Simulation summary

## CdK₂O₂ (space group #139)
DFT (PBEsol) results
arithmetic mean of the Voigt and Reuss shear moduli: 15.00 GPa
modulus of elasticity (Hill average): 39.07 GPa
elastic stiffness constant C11: 45.04 GPa
elastic stiffness constant C12: 17.93 GPa
elastic stiffness constant C13: 22.80 GPa

## ZrRuAu2 (space group P4/mmm)
PET-OMat-S (machine-learned potential) results
arithmetic mean of the Voigt and Reuss shear moduli: 71.20 GPa
modulus of elasticity (Hill average): 188.4 GPa
elastic stiffness constant C11: 254.0 GPa
elastic stiffness constant C12: 147.6 GPa
elastic stiffness constant C13: 139.7 GPa
elastic stiffness constant C33: 235.3 GPa

## ordered MgGe₀.₅Si₀.₅N₂ (space group #82)
GAM results
arithmetic mean of the Voigt and Reuss shear moduli: 97.96 GPa
modulus of elasticity (Hill average): 242.6 GPa
elastic stiffness constant C11: 263.9 GPa
elastic stiffness constant C12: 83.49 GPa
elastic stiffness constant C13: 127.2 GPa

## MgAs₂ (space group #98)
SevenNet-0 (machine-learned potential) results
arithmetic mean of the Voigt and Reuss shear moduli: 9.10 GPa
modulus of elasticity (Hill average): 24.80 GPa
elastic stiffness constant C11: 39.28 GPa
elastic stiffness constant C12: 25.95 GPa
elastic stiffness constant C13: 22.69 GPa
elastic stiffness constant C33: 50.36 GPa

## P2Se (space group P21/m)
rVV10 results
arithmetic mean of the Voigt and Reuss shear moduli: 23.13 GPa
modulus of elasticity (Hill average): 54.51 GPa
Poisson's ratio from the Hill-averaged bulk and shear moduli: 0.178

## Mg₃Te₂Cl₂ (space group #199)
PET-MAD-S 1.6 (machine-learned potential) results
arithmetic mean of the Voigt and Reuss shear moduli: 11.13 GPa
modulus of elasticity (Hill average): 30.21 GPa
elastic stiffness constant C11: 52.32 GPa
elastic stiffness constant C12: 26.88 GPa
elastic stiffness constant C44: 10.18 GPa
Poisson's ratio from the Hill-averaged bulk and shear moduli: 0.358

## ScAuO₂ (space group #166)
MACE-MPA-0 (machine-learned potential) results
arithmetic mean of the Voigt and Reuss shear moduli: 36.91 GPa
modulus of elasticity (Hill average): 100.8 GPa
highest Γ-point phonon frequency of the simulation cell: 573.7 cm^-1
Poisson's ratio from the Hill-averaged bulk and shear moduli: 0.366
polycrystalline P-wave velocity: 4.680 km s⁻¹
transverse elastic wave velocity in the polycrystal: 2.151 km s⁻¹

## ordered Hg₀.₇₅Zn₀.₂₅S₀.₂₅Te₀.₇₅ (space group #38)
PET-OMat-S (machine-learned potential) results
arithmetic mean of the Voigt and Reuss shear moduli: 14.08 GPa
modulus of elasticity (Hill average): 37.56 GPa
highest Γ-point phonon frequency of the simulation cell: 200.7 cm^-1
Poisson's ratio from the Hill-averaged bulk and shear moduli: 0.334
polycrystalline P-wave velocity: 2.857 km s⁻¹
transverse elastic wave velocity in the polycrystal: 1.426 km s⁻¹

## FeW₂B₂ (space group #71)
PET-OMAD-S (machine-learned potential) results
arithmetic mean of the Voigt and Reuss shear moduli: 187.3 GPa
modulus of elasticity (Hill average): 470.8 GPa
Poisson's ratio from the Hill-averaged bulk and shear moduli: 0.257
polycrystalline P-wave velocity: 6.263 km s⁻¹
transverse elastic wave velocity in the polycrystal: 3.581 km s⁻¹
elastic Debye temperature θD: 547.6 K

## Tc2As3P5 (space group P1)
PET-OMat-S (machine-learned potential) results
arithmetic mean of the Voigt and Reuss shear moduli: 76.49 GPa
modulus of elasticity (Hill average): 189.8 GPa
Poisson's ratio from the Hill-averaged bulk and shear moduli: 0.240
polycrystalline P-wave velocity: 6.385 km s⁻¹
transverse elastic wave velocity in the polycrystal: 3.733 km s⁻¹
elastic Debye temperature θD: 475.5 K

## In₃AgAs₂S₂ (space group #115)
DFT-LDA results
arithmetic mean of the Voigt and Reuss shear moduli: 20.69 GPa
modulus of elasticity (Hill average): 55.96 GPa
elastic stiffness constant C11: 102.2 GPa
elastic stiffness constant C12: 37.08 GPa
elastic stiffness constant C13: 53.57 GPa
elastic stiffness constant C33: 77.37 GPa

## LaSrAsS (space group #160)
MACE-MPA-0 (machine-learned potential) results
arithmetic mean of the Voigt and Reuss shear moduli: 33.86 GPa
modulus of elasticity (Hill average): 83.88 GPa
elastic stiffness constant C11: 97.43 GPa
elastic stiffness constant C12: 29.40 GPa
elastic stiffness constant C13: 36.07 GPa
elastic stiffness constant C33: 83.84 GPa

## Sc₆Mg₂N (space group #225)
DFT (PBEsol) results
arithmetic mean of the Voigt and Reuss shear moduli: 41.74 GPa
modulus of elasticity (Hill average): 103.2 GPa
elastic stiffness constant C11: 96.70 GPa
elastic stiffness constant C12: 49.40 GPa
elastic stiffness constant C44: 61.04 GPa
Poisson's ratio from the Hill-averaged bulk and shear moduli: 0.236

## ordered Sr₀.₅Ca₀.₅WO₄ (space group #82)
DFT (PBEsol) results
arithmetic mean of the Voigt and Reuss shear moduli: 32.50 GPa
modulus of elasticity (Hill average): 85.32 GPa
highest Γ-point phonon frequency of the simulation cell: 913.3 cm^-1
ΔH_mix relative to SrWO₄ (I41/a) and CaWO₄ (I41/a): 7.642 meV atom⁻¹
Poisson's ratio from the Hill-averaged bulk and shear moduli: 0.312
polycrystalline P-wave velocity: 4.336 km s⁻¹

## sodium tetrathioantimonate (space group #215)
DFT (PBEsol) results
arithmetic mean of the Voigt and Reuss shear moduli: 6.21 GPa
modulus of elasticity (Hill average): 17.14 GPa
elastic stiffness constant C11: 30.46 GPa
elastic stiffness constant C12: 20.47 GPa
elastic stiffness constant C44: 7.19 GPa

## Ba3SrCo2Pd2N2 (space group Fmmm)
SevenNet-0 (machine-learned potential) results
arithmetic mean of the Voigt and Reuss shear moduli: 20.97 GPa
modulus of elasticity (Hill average): 56.20 GPa
highest Γ-point phonon frequency of the simulation cell: 812.0 cm^-1
Poisson's ratio from the Hill-averaged bulk and shear moduli: 0.340
polycrystalline P-wave velocity: 3.751 km s⁻¹
transverse elastic wave velocity in the polycrystal: 1.846 km s⁻¹

## ordered MgS₀.₅Te₀.₅ (space group #156)
DFT (PBEsol) results
arithmetic mean of the Voigt and Reuss shear moduli: 13.75 GPa
modulus of elasticity (Hill average): 37.34 GPa
elastic stiffness constant C11: 64.92 GPa
elastic stiffness constant C12: 36.16 GPa
elastic stiffness constant C13: 31.76 GPa

## NaCs₃S (space group #221)
DFT (PBEsol) results
arithmetic mean of the Voigt and Reuss shear moduli: 4.40 GPa
modulus of elasticity (Hill average): 11.20 GPa
elastic stiffness constant C11: 20.56 GPa
elastic stiffness constant C12: 2.07 GPa
elastic stiffness constant C44: 2.54 GPa

## MnVCaP₂ (space group #119)
MACE-MPA-0 (machine-learned potential) results
remark: doubtful: it relaxed to a cell whose proportions differ from the given one's by over 8%
arithmetic mean of the Voigt and Reuss shear moduli: 28.69 GPa
modulus of elasticity (Hill average): 72.89 GPa
elastic stiffness constant C11: 113.7 GPa
elastic stiffness constant C12: 50.80 GPa
elastic stiffness constant C13: 37.99 GPa
elastic stiffness constant C33: 49.12 GPa

## MgIr₃ (space group #65)
PET-MAD-S 1.6 (machine-learned potential) results
arithmetic mean of the Voigt and Reuss shear moduli: 127.9 GPa
modulus of elasticity (Hill average): 325.4 GPa
Poisson's ratio from the Hill-averaged bulk and shear moduli: 0.272
polycrystalline P-wave velocity: 4.857 km s⁻¹
transverse elastic wave velocity in the polycrystal: 2.718 km s⁻¹
elastic Debye temperature θD: 370.2 K

## SrCd5 (space group P6/mmm)
PET-OMAD-S (machine-learned potential) results
arithmetic mean of the Voigt and Reuss shear moduli: 10.64 GPa
modulus of elasticity (Hill average): 29.27 GPa
elastic stiffness constant C11: 80.19 GPa
elastic stiffness constant C12: 42.16 GPa
elastic stiffness constant C13: 27.62 GPa
elastic stiffness constant C33: 36.71 GPa

## Mg4Al (space group I4/m)
PET-MAD-S 1.6 (machine-learned potential) results
arithmetic mean of the Voigt and Reuss shear moduli: 20.99 GPa
modulus of elasticity (Hill average): 54.17 GPa
Poisson's ratio from the Hill-averaged bulk and shear moduli: 0.290
polycrystalline P-wave velocity: 6.026 km s⁻¹
transverse elastic wave velocity in the polycrystal: 3.276 km s⁻¹
elastic Debye temperature θD: 393.9 K

## Ga₇As₆Sb (space group #160)
DFT (PBEsol) results
arithmetic mean of the Voigt and Reuss shear moduli: 39.13 GPa
modulus of elasticity (Hill average): 97.87 GPa
elastic stiffness constant C11: 122.8 GPa
elastic stiffness constant C12: 40.54 GPa
elastic stiffness constant C13: 32.19 GPa
elastic stiffness constant C33: 133.1 GPa

## GaTiN₂ (space group #160)
PET-OMat-S (machine-learned potential) results
arithmetic mean of the Voigt and Reuss shear moduli: 77.61 GPa
modulus of elasticity (Hill average): 203.3 GPa
elastic stiffness constant C11: 308.0 GPa
elastic stiffness constant C12: 117.8 GPa
elastic stiffness constant C13: 105.5 GPa
elastic stiffness constant C33: 327.6 GPa